Simulation summary

compound & symmetry & functional & remark & result & measured \\
\hline
KO7P2Y & P2_1/c & r2SCAN & - & phonon cutoff frequency 1231 cm⁻¹; maximum longitudinal phonon frequency at the Gamma point 1231 cm⁻¹; ⟨ω_ph⟩ 462 cm⁻¹; Debye temperature from the mean lattice vibrational frequency 887 K; maximum phonon gap width Δω_max 152 cm⁻¹; ZPVE 86.0 meV/atom & - \\
Na(CH4ON2)Cl·H2O & C2 & r2SCAN+rVV10 & - & phonon cutoff frequency 3615 cm⁻¹; maximum longitudinal phonon frequency at the Gamma point 3615 cm⁻¹; ⟨ω_ph⟩ 1042 cm⁻¹; Debye temperature from the mean lattice vibrational frequency 1999 K; maximum phonon gap width Δω_max 1694 cm⁻¹; ZPVE 193.8 meV/atom & - \\
InLiO8W2 & C2/c & r2SCAN & - & phonon cutoff frequency 932 cm⁻¹; maximum longitudinal phonon frequency at the Gamma point 930 cm⁻¹; ⟨ω_ph⟩ 389 cm⁻¹; Debye temperature from the mean lattice vibrational frequency 745 K; maximum phonon gap width Δω_max 33 cm⁻¹; ZPVE 72.3 meV/atom & - \\
Al2B2F2O6Sn & I4_1/amd & r2SCAN & - & phonon cutoff frequency 1484 cm⁻¹; ⟨ω_ph⟩ 529 cm⁻¹; Debye temperature from the mean lattice vibrational frequency 1015 K; maximum phonon gap width Δω_max 236 cm⁻¹; ZPVE 98.4 meV/atom; c_V(298 K) 0.621 J/(g K) & - \\
Tl2Mn2O7 & Fd-3m & r2SCAN+U & may be too low, without LO-TO splitting & phonon cutoff frequency 725 cm⁻¹ & - \\
As2BiMnO8 & I-4m2 & r2SCAN+U & has imaginary modes; may be too low, without LO-TO splitting & phonon cutoff frequency 854 cm⁻¹ & - \\
Cu3NbS2Se2 & Cmm2 & r2SCAN & - & phonon cutoff frequency 432 cm⁻¹; maximum longitudinal phonon frequency at the Gamma point 432 cm⁻¹; ⟨ω_ph⟩ 186 cm⁻¹; Debye temperature from the mean lattice vibrational frequency 357 K; maximum phonon gap width Δω_max 85 cm⁻¹; ZPVE 34.6 meV/atom & - \\
chalcopyrite AgGaS2 & I-42d & r2SCAN & - & phonon cutoff frequency 389 cm⁻¹; maximum longitudinal phonon frequency at the Gamma point 389 cm⁻¹; ⟨ω_ph⟩ 194 cm⁻¹; Debye temperature from the mean lattice vibrational frequency 373 K; maximum phonon gap width Δω_max 45 cm⁻¹; ZPVE 36.1 meV/atom & Debye temperature = 255 K (single crystal) \\
MnS5Sr2Y & Cmc2_1 & r2SCAN & may be too low, without LO-TO splitting & phonon cutoff frequency 377 cm⁻¹ & - \\
BaF8Sn2V & P-1 & r2SCAN+U & - & phonon cutoff frequency 504 cm⁻¹; maximum longitudinal phonon frequency at the Gamma point 504 cm⁻¹; ⟨ω_ph⟩ 215 cm⁻¹; Debye temperature from the mean lattice vibrational frequency 412 K; maximum phonon gap width Δω_max 0 cm⁻¹; ZPVE 39.9 meV/atom & - \\
BaCsPS4 & Pnma & r2SCAN+rVV10 & - & phonon cutoff frequency 585 cm⁻¹; maximum longitudinal phonon frequency at the Gamma point 585 cm⁻¹; ⟨ω_ph⟩ 208 cm⁻¹; Debye temperature from the mean lattice vibrational frequency 400 K; maximum phonon gap width Δω_max 130 cm⁻¹; ZPVE 38.7 meV/atom & - \\
Cs3F9Fe2 & P6_3/mmc & r2SCAN+U & - & phonon cutoff frequency 578 cm⁻¹; maximum longitudinal phonon frequency at the Gamma point 578 cm⁻¹; ⟨ω_ph⟩ 222 cm⁻¹; Debye temperature from the mean lattice vibrational frequency 425 K; maximum phonon gap width Δω_max 65 cm⁻¹; ZPVE 41.2 meV/atom & - \\
SrNi3Pd4O12 & Im-3 & r2SCAN+U & has imaginary modes; may be too low, without LO-TO splitting & phonon cutoff frequency 616 cm⁻¹ & - \\
Y2Ni2Ga & Immm & r2SCAN & - & phonon cutoff frequency 210 cm⁻¹; ⟨ω_ph⟩ 136 cm⁻¹; Debye temperature from the mean lattice vibrational frequency 261 K; maximum phonon gap width Δω_max 0 cm⁻¹; ZPVE 25.3 meV/atom; c_V(298 K) 0.329 J/(g K) & - \\
ErNaO8S2 & P2_1/m & r2SCAN & - & phonon cutoff frequency 1315 cm⁻¹; maximum longitudinal phonon frequency at the Gamma point 1315 cm⁻¹; ⟨ω_ph⟩ 485 cm⁻¹; Debye temperature from the mean lattice vibrational frequency 930 K; maximum phonon gap width Δω_max 301 cm⁻¹; ZPVE 90.2 meV/atom & - \\
LaCuAl3 & I4mm & r2SCAN & - & phonon cutoff frequency 336 cm⁻¹; ⟨ω_ph⟩ 202 cm⁻¹; Debye temperature from the mean lattice vibrational frequency 387 K; maximum phonon gap width Δω_max 20 cm⁻¹; ZPVE 37.5 meV/atom; c_V(298 K) 0.403 J/(g K) & - \\
Ge2MgNa4Se6 & C2 & r2SCAN & - & phonon cutoff frequency 323 cm⁻¹; maximum longitudinal phonon frequency at the Gamma point 323 cm⁻¹; ⟨ω_ph⟩ 146 cm⁻¹; Debye temperature from the mean lattice vibrational frequency 280 K; maximum phonon gap width Δω_max 28 cm⁻¹; ZPVE 27.1 meV/atom & - \\
Ba2ZnSbO6 & R-3m & r2SCAN & may be too low, without LO-TO splitting & phonon cutoff frequency 734 cm⁻¹ & - \\
SrSbO2Cl & Cmcm & r2SCAN & - & phonon cutoff frequency 636 cm⁻¹; maximum longitudinal phonon frequency at the Gamma point 636 cm⁻¹; ⟨ω_ph⟩ 252 cm⁻¹; Debye temperature from the mean lattice vibrational frequency 483 K; maximum phonon gap width Δω_max 0 cm⁻¹; ZPVE 46.9 meV/atom & - \\
F6MoNaRb2 & Fm-3m & r2SCAN+U & - & phonon cutoff frequency 537 cm⁻¹; ⟨ω_ph⟩ 212 cm⁻¹; Debye temperature from the mean lattice vibrational frequency 406 K; maximum phonon gap width Δω_max 167 cm⁻¹; ZPVE 39.4 meV/atom; c_V(298 K) 0.551 J/(g K) & - \\
H6Mg7O14Si2 & P6_3 & r2SCAN & - & phonon cutoff frequency 3660 cm⁻¹; maximum longitudinal phonon frequency at the Gamma point 3660 cm⁻¹; ⟨ω_ph⟩ 702 cm⁻¹; Debye temperature from the mean lattice vibrational frequency 1347 K; maximum phonon gap width Δω_max 2467 cm⁻¹; ZPVE 130.6 meV/atom & - \\
BaH9Mn & P6_3/mmc & r2SCAN & - & phonon cutoff frequency 2093 cm⁻¹; maximum longitudinal phonon frequency at the Gamma point 2091 cm⁻¹; ⟨ω_ph⟩ 942 cm⁻¹; Debye temperature from the mean lattice vibrational frequency 1808 K; maximum phonon gap width Δω_max 806 cm⁻¹; ZPVE 175.3 meV/atom & - \\
rhombohedral B4C & R-3m & r2SCAN & - & phonon cutoff frequency 1783 cm⁻¹; maximum longitudinal phonon frequency at the Gamma point 1783 cm⁻¹; ⟨ω_ph⟩ 749 cm⁻¹; Debye temperature from the mean lattice vibrational frequency 1436 K; maximum phonon gap width Δω_max 553 cm⁻¹; ZPVE 139.2 meV/atom & Debye temperature = 1300 K (rhombohedral) \\
BaMnPr2S5 & I4/mcm & r2SCAN & - & phonon cutoff frequency 403 cm⁻¹; maximum longitudinal phonon frequency at the Gamma point 402 cm⁻¹; ⟨ω_ph⟩ 167 cm⁻¹; Debye temperature from the mean lattice vibrational frequency 321 K; maximum phonon gap width Δω_max 77 cm⁻¹; ZPVE 31.1 meV/atom & - \\